DFT results

Crystal  Space group  Theory  B0 [GPa]
ordered Zn0.5Cd0.5AlCl4  P1  rVV10  12